{"formula": "Ir3Rh3Pt2Al8", "sg": "C2/m", "xc": "HSE06 hybrid DFT", "remark": "doubtful: it includes the strain energy of another functional's geometry", "energy relative to the Fmm2 order with 57% unlike pairs [meV/atom]": -4.998}